Computed values

When cyclo[C(CH<sub>2</sub>O)CHCHCHCH]* → cyclo[C(CHO)CHCHCHCH]* + H* on Ir(100) is calculated with harmonic transition-state theory on RPBE//rev-vdW-DF2, the log₁₀ of the forward rate constant k<sub>f</sub> (s⁻¹) at 200 °C is 7.8, the log₁₀ of the forward rate constant k<sub>f</sub> (s⁻¹) at 300 °C is 8.8, the log₁₀ of the forward rate constant k<sub>f</sub> (s⁻¹) at 400 °C is 9.5 and the base-10 logarithm of the per-site reverse rate constant in s⁻¹ at 300 °C and unit coverages is 6.3.
When the reaction Rh(EtCp)(cod)* + O* → Rh(cyclo[CH2CH2CHCHCH2CHCHCH])(EtCp)* + OH* on Rh(211) precovered with 7.9 O per nm² (1.78 nm² cell, cod: 1,5-cyclooctadiene) is calculated with harmonic transition-state theory on r2SCAN+rVV10//rev-vdW-DF2 (remark: the same calculation in rev-vdW-DF2 missed its lab check on clean surfaces' barriers; the layer rearranges into a higher form than its reference, and a lower one may exist; the slab's lower magnetic state isn't used; may be too fast, as any rise to the separated fragments isn't counted), the log10 of the site-normalized forward rate constant in s⁻¹ at unit coverages, 200 °C is 2.1, the log10 of the site-normalized forward rate constant in s⁻¹ at unit coverages, 300 °C is 3.9 and the log10 of the site-normalized forward rate constant in s⁻¹ at unit coverages, 400 °C is 5.1.
When the reaction AlCl* → Al* + Cl* on Al/Cu-terminated θ-CuAl2(101) is calculated with harmonic transition-state theory on optB88-vdW//rev-vdW-DF2 (remark: the same calculation in rev-vdW-DF2 missed its lab check on barriers), the log₁₀ of the forward rate constant k<sub>f</sub> (s⁻¹) at 200 °C is 7.9, the log₁₀ of the forward rate constant k<sub>f</sub> (s⁻¹) at 300 °C is 8.7, the log₁₀ of the forward rate constant k<sub>f</sub> (s⁻¹) at 400 °C is 9.2, the base-10 logarithm of the per-site reverse rate constant in s⁻¹ at 300 °C and unit coverages is 9.2 and the log10 of the reactive sticking coefficient at 300 °C is 0.0.
When cleavage of hydrogen from surface-bound CH<sub>3</sub>N(CH<sub>3</sub>)CH<sub>2</sub>CHNCH<sub>2</sub>, with CH<sub>3</sub>N(CH<sub>3</sub>)CH<sub>2</sub>CHNCH and H both staying adsorbed, on NiAl(100) terminated by aluminum is calculated with harmonic transition-state theory on rev-vdW-DF2 (remark: this method missed its lab check on barriers), the log₁₀ of the forward rate constant k<sub>f</sub> (s⁻¹) at 200 °C is 9.7, the log₁₀ of the forward rate constant k<sub>f</sub> (s⁻¹) at 300 °C is 10.2, the log₁₀ of the forward rate constant k<sub>f</sub> (s⁻¹) at 400 °C is 10.6 and the base-10 logarithm of the per-site reverse rate constant in s⁻¹ at 300 °C and unit coverages is 8.2.
We ran harmonic transition-state theory on RPBE//rev-vdW-DF2 on MoO<sub>2</sub>I<sub>2</sub>* → MoO<sub>2</sub>I* + I* on Mo(110) precovered with 14.3 Al/nm² (1.12 nm² cell) (remark: it may split as it lands; may be too fast, as any rise to the separated fragments isn't counted) and found that its log₁₀ of the forward rate constant k<sub>f</sub> (s⁻¹) at 200 °C is 9.3, its log₁₀ of the forward rate constant k<sub>f</sub> (s⁻¹) at 300 °C is 9.7 and its log₁₀ of the forward rate constant k<sub>f</sub> (s⁻¹) at 400 °C is 10.1.
When the reaction SiH3SiHSiH3* → SiH3SiH* + SiH3* on Si-terminated TiSi(210) (axes b < c < a) is calculated with harmonic transition-state theory on RPBE//rev-vdW-DF2 (remark: an adsorbate has partly split), the log₁₀ of the forward rate constant k<sub>f</sub> (s⁻¹) at 200 °C is 7.2, the log₁₀ of the forward rate constant k<sub>f</sub> (s⁻¹) at 300 °C is 8.2 and the log₁₀ of the forward rate constant k<sub>f</sub> (s⁻¹) at 400 °C is 8.9.
We ran harmonic transition-state theory on optB88-vdW//rev-vdW-DF2 on the elementary step CpH* → (Cp)* + H* over Cu(111) (remark: the same calculation in rev-vdW-DF2 missed its lab check on barriers) and found that its log₁₀ of the forward rate constant k<sub>f</sub> (s⁻¹) at 200 °C is 7.1, its log₁₀ of the forward rate constant k<sub>f</sub> (s⁻¹) at 300 °C is 8.1, its log₁₀ of the forward rate constant k<sub>f</sub> (s⁻¹) at 400 °C is 8.9, its base-10 logarithm of the per-site reverse rate constant in s⁻¹ at 300 °C and unit coverages is 4.1 and its log10 of the reactive sticking coefficient at 300 °C is -3.7.
When AlH<sub>3</sub>Br* → AlH<sub>2</sub>Br* + H* over the clean Al-terminated D023-ZrAl<sub>3</sub>(110) surface is calculated with harmonic transition-state theory on r2SCAN+rVV10//rev-vdW-DF2 (remark: the same calculation in rev-vdW-DF2 missed its lab check on barriers), the log₁₀ of the forward rate constant k<sub>f</sub> (s⁻¹) at 200 °C is 12.3, the log₁₀ of the forward rate constant k<sub>f</sub> (s⁻¹) at 300 °C is 12.4, the log₁₀ of the forward rate constant k<sub>f</sub> (s⁻¹) at 400 °C is 12.6 and the base-10 logarithm of the per-site reverse rate constant in s⁻¹ at 300 °C and unit coverages is 9.7.
We ran harmonic transition-state theory on RPBE//rev-vdW-DF2 on dissociation of adsorbed WBr5 into WBr4* and Br* on Si-terminated WSi2(112) (tetragonal phase) bearing 3.2 N(CH3)2 per nm² (1.24 nm² cell) (remark: the barrier may be too high, as the path starts above the reactants' lowest state; the surface itself rearranges; the layer rearranges into a higher form than its reference, and a lower one may exist; may be too fast, as any rise to the separated fragments isn't counted; the reactant is unbound in this method, so this means little) and found that its log₁₀ of the forward rate constant k<sub>f</sub> (s⁻¹) at 200 °C is 6.1, its log₁₀ of the forward rate constant k<sub>f</sub> (s⁻¹) at 300 °C is 7.3 and its log₁₀ of the forward rate constant k<sub>f</sub> (s⁻¹) at 400 °C is 8.1.
When IrCl(CO)<sub>3</sub>* → Ir(CO)<sub>3</sub>* + Cl* on H-precovered Al/Ir-terminated IrAl(110) (7.8 H/nm²) (1.02 nm² cell) is calculated with harmonic transition-state theory on optB88-vdW//rev-vdW-DF2 (remark: the same calculation in rev-vdW-DF2 missed its lab check on clean surfaces' barriers; a bond is so stretched that an adsorbate may be little more than its pieces; an adsorbed state may be short-lived; may be too fast, as any rise to the separated fragments isn't counted), the log₁₀ of the forward rate constant k<sub>f</sub> (s⁻¹) at 200 °C is 10.2, the log₁₀ of the forward rate constant k<sub>f</sub> (s⁻¹) at 300 °C is 10.7 and the log₁₀ of the forward rate constant k<sub>f</sub> (s⁻¹) at 400 °C is 11.0.
When H elimination from adsorbed SiH<sub>2</sub>I<sub>2</sub> to adsorbed SiHI<sub>2</sub> on Si-terminated IrSi(011) (lattice axes b < a < c) carrying 7.6 preadsorbed Si/nm² (1.57 nm² cell) is calculated with harmonic transition-state theory on RPBE//rev-vdW-DF2 (remark: the reactant is unbound in this method, so this means little), the log₁₀ of the forward rate constant k<sub>f</sub> (s⁻¹) at 200 °C is 9.9, the log₁₀ of the forward rate constant k<sub>f</sub> (s⁻¹) at 300 °C is 10.3 and the log₁₀ of the forward rate constant k<sub>f</sub> (s⁻¹) at 400 °C is 10.6.
We ran harmonic transition-state theory on RPBE//rev-vdW-DF2 on the reaction CH3CHCHC* → CH2CHCHC* + H* on Si-terminated HfSi(210) (axes b < c < a) and found that its log₁₀ of the forward rate constant k<sub>f</sub> (s⁻¹) at 200 °C is 1.5, its log₁₀ of the forward rate constant k<sub>f</sub> (s⁻¹) at 300 °C is 3.4, its log₁₀ of the forward rate constant k<sub>f</sub> (s⁻¹) at 400 °C is 4.7 and its base-10 logarithm of the per-site reverse rate constant in s⁻¹ at 300 °C and unit coverages is 7.9.
When the surface reaction CHC_ads → CH_ads + C<sub>ads</sub> at the Si/Ti-terminated (0001) surface of Ti<sub>5</sub>Si<sub>3</sub> is calculated with harmonic transition-state theory on rev-vdW-DF2 (remark: this method missed its lab check on barriers; the program warned about an electronic state), the log₁₀ of the forward rate constant k<sub>f</sub> (s⁻¹) at 200 °C is -6.7, the log₁₀ of the forward rate constant k<sub>f</sub> (s⁻¹) at 300 °C is -3.1 and the log₁₀ of the forward rate constant k<sub>f</sub> (s⁻¹) at 400 °C is -0.6.
We ran harmonic transition-state theory on optB88-vdW//rev-vdW-DF2 on nitrogen transfer to the surface (HCN* → CH* + N*) on Si-terminated NbSi<sub>2</sub>(10-12) with an initial Si adatom density of 3.9 nm⁻² (1.53 nm² cell) (remark: the same calculation in rev-vdW-DF2 missed its lab check on clean surfaces' barriers; the search may have missed a lower arrangement of the layer) and found that its log₁₀ of the forward rate constant k<sub>f</sub> (s⁻¹) at 200 °C is 2.1, its log₁₀ of the forward rate constant k<sub>f</sub> (s⁻¹) at 300 °C is 4.1, its log₁₀ of the forward rate constant k<sub>f</sub> (s⁻¹) at 400 °C is 5.5 and its log10 of the reactive sticking coefficient at 300 °C is -0.3.
We ran harmonic transition-state theory on RPBE//rev-vdW-DF2 on the reaction NH3* + Cl* → NH2* + HCl* on Ru(0001) precovered with 5.9 Cl per nm² (1.02 nm² cell) and found that its log10 of the site-normalized forward rate constant in s⁻¹ at unit coverages, 200 °C is -9.2, its log10 of the site-normalized forward rate constant in s⁻¹ at unit coverages, 300 °C is -5.5, its log10 of the site-normalized forward rate constant in s⁻¹ at unit coverages, 400 °C is -2.8 and its base-10 logarithm of the per-site reverse rate constant in s⁻¹ at 300 °C and unit coverages is 7.0.
We ran harmonic transition-state theory on rev-vdW-DF2 on the reaction Al(C2H5)3* → Al(C2H5)2* + C2H5* on Al-terminated γ-TiAl(110) precovered with 17.5 F per nm² (1.37 nm² cell) (remark: this method missed its lab check on clean surfaces' barriers; the surface itself rearranges; the layer has a lower arrangement that the search missed; the barrier may be too high, as the path starts above the reactants' lowest state; the search may have missed a lower arrangement of the layer; may include a further rebuilding of the surface; may be too fast, as any rise to the separated fragments isn't counted) and found that its log₁₀ of the forward rate constant k<sub>f</sub> (s⁻¹) at 200 °C is 4.1, its log₁₀ of the forward rate constant k<sub>f</sub> (s⁻¹) at 300 °C is 5.5 and its log₁₀ of the forward rate constant k<sub>f</sub> (s⁻¹) at 400 °C is 6.5.